Computed values

Q: What does r2SCAN+rVV10 give for Au1 Ni1 Sn6 (No. 148) (remark: doubtful: it includes the strain energy of another functional's geometry)?
A: The E_f is -0.01 eV per atom.

Q: What does PBEsol give for Ag substituting for Sn in a sheet of SnSe (1 in 18)?
A: The workfunction is 4.40 eV.

Task: estimate the PBEsol result for a neutral copper vacancy in As2 Cu3 Fr3 (No. 166) (relative to the pure elements, supercell of 32 atoms).
Answer: formation energy 0.53 eV

Q: What does HSEsol give for Cu6 Mn1 Pt2 (100) (No. 12) (10.5-Å-thick slab) (remark: not the ground state)?
A: The electronic density of states near the Fermi level (within about 0.2 eV) is 0.271 states/eV per atom, the degree of spin polarisation around E_F is -3.16 % and the highest spin magnetic moment among all atomic sites is 4.231 μB.

Q: What does LDA give for a gold dopant on a silver site in Ag1 La1 Pt4 (No. 216) (1 of 4 replaced)?
A: The electronic density of states near the Fermi level (within about 0.4 eV) is 0.551 states/eV per atom.

Task: estimate the HSE06 result for an arsenic dopant on a germanium site in Al3 Ge2 Mg3 Pd1 (No. 189) (doped with 16.7% arsenic).
Answer: electronic density of states near the Fermi level (within about 0.4 eV) 0.143 states/eV per atom

Task: estimate the r²SCAN result for Bi1 Pd5 Zn1 (No. 123).
Answer: unit cell dimension a 3.947 Å and c 7.660 Å

In the lab, bulk Ga0.2In0.8P (alloy, F-43m) shows a band gap of 1.54 eV (single crystal, 300 K, direct, absorption).
Q: What does HSE03 give for the (100) surface of In4GaP5 (I-4) (18.3 Å film)?
A: The computed E_g (direct) is 1.649 eV.

Task: estimate the SevenNet-l3i5 (machine-learned potential) result for Al2 Ge1 O6 Si1 (No. 157).
Answer: atomic volume 11.7 Å3/atom

Task: estimate the r²SCAN result for Cu1 Ga1 Pd1 (100) (No. 107) (4.6-Å-thick slab).
Answer: surface energy σ 1.49 J/m²

Q: What does r²SCAN give for Al1 Cu1 Rh1 Sc1 (110) (No. 216) (8.7-Å-thick slab)?
A: The electronic density of states near the Fermi level (within about 0.2 eV) is 0.558 states/eV per atom.

Q: What does HSE06 give for a neutral cadmium vacancy (site 1 of 3) in Cd3 S2 Te2 Zn1 (No. 6) (32-atom supercell)?
A: The computed largest spacing between adjacent energy levels near the Fermi level is 1.608 eV and the computed E_gap (HOMO-LUMO) is 0.000 eV.

Task: estimate the PBEsol result for a neutral lithium interstitial defect in F6 Fe1 Tl1 (No. 148) (relative to the pure elements, supercell of 32 atoms).
Answer: formation energy -3.68 eV

Task: estimate the PBEsol+DMFT result for neutral zirconium on the manganese site in Mn1 Na2 Se4 Zr1 (No. 10) (32-atom supercell) (remark: not the ground state).
Answer: largest lasting magnetic moment of any d shell in the paramagnetic regime 4.796 μB and highest instantaneous on-site magnetic moment of the d electrons 4.818 μB

Q: What does HSE06 give for Pt2 Si3 Y3 (No. 63) (remark: doubtful: it includes the strain energy of another functional's geometry)?
A: The E_f is -1.27 eV per atom.

Task: estimate the PET-MAD-S 1.6 (machine-learned potential) result for Al1 Au1 Ti1 (No. 107).
Answer: bulk modulus B_0 121 GPa

Task: estimate the LDA result for Ge1 Mo2 Si7 W2 (No. 8).
Answer: electronic density of states near the Fermi level (within about 0.4 eV) 0.145 states/eV per atom

Q: What does HSE06 give for CaPt2AlGe (P4/nmm)?
A: The E_f is -1.01 eV per atom.

Task: estimate the r²SCAN result for Pt2Cu (I4/mmm).
Answer: atomic volume 14.1 Å3/atom

Q: What does HSE06 give for Ge1 Hf1 Rh1 (10-10) (No. 189) (17.0-Å-thick slab)?
A: The computed band-gap energy is 0.00 eV.

Task: estimate the HSE06 result for Pd16ON31 (R3).
Answer: computed E_gap (HOMO-LUMO) 0.000 eV

Task: estimate the PBEsol result for Sr2IrGa2 (C2/m).
Answer: Θ_D (elastic) 189.6 K

Q: What does HSE03 give for C3 Si2 Ti1 (010) (No. 44) (9.6-Å-thick slab)?
A: The ionization energy is 5.93 eV.

Q: What does PBEsol give for a neutral Y-on-Sc antisite in Y3Sc2InN6 (P-3m1) (36-atom cell, from the pure elements)?
A: The formation energy is 0.30 eV.

Task: estimate the PET-MAD-S 1.6 (machine-learned potential) result for In4Ag3AuAs8 (P-1) (remark: doubtful: it relaxed to a cell whose proportions differ from the given one's by over 8%).
Answer: polycrystalline transverse sound velocity 1.615 km s⁻¹ and Θ_D (elastic) 189.4 K

Task: estimate the PET-OMat-S (machine-learned potential) result for Au1 Ca4 Ir4 Ru3 (No. 10).
Answer: Hill shear modulus 45.52 GPa, E_VRH 122.9 GPa, highest zone-center phonon frequency of the computed cell 234.6 cm⁻¹, Hill-averaged Poisson ratio 0.350, polycrystalline longitudinal elastic wave velocity v_l 4.293 km s⁻¹ and polycrystalline transverse sound velocity 2.060 km s⁻¹

Task: estimate the vdW-DF-C09 result for N substituting for O (next to 2 Ca and 4 Sr) in SrCaO2 (P4/mmm) (1 in 16).
Answer: total magnetic moment per cell 1 μB and highest spin magnetic moment among all atomic sites 0.691 μB

Task: estimate the PBEsol result for an arsenic dopant on an iridium site in L12 VIr3 (1 of 24 replaced).
Answer: electronic density of states near the Fermi level (within about 0.4 eV) 0.752 states/eV per atom

Q: What does r²SCAN give for a cadmium dopant on a zinc site (4-fold site) in Ba3 Si4 Zn4 (No. 12) (1 of 12 replaced)?
A: The unit cell dimension a is 6.507 Å, the unit-cell edge length b is 25.15 Å, the c is 4.388 Å, the mean distance between the dopant and its 4 nearest neighbours is 2.753 Å and the ΔV/V (per-atom volumes) is 1.106 %.

Q: What does HISS give for Cl4 Cs2 I2 Pd1 (No. 139)?
A: The computed E_g (direct) is 2.586 eV.

Task: estimate the HSE06 result for the (0001) surface of Y3Co2 (P-3m1) (11.6 Å film) (remark: doubtful: it includes the strain energy of another functional's geometry).
Answer: surface energy σ 0.73 J/m²

Q: What does PET-MAD-S 1.6 (machine-learned potential) give for At2 Cl2 Cs2 Pb1 (100) (No. 139) (5.7-Å-thick slab)?
A: The surface energy σ is 0.13 J/m².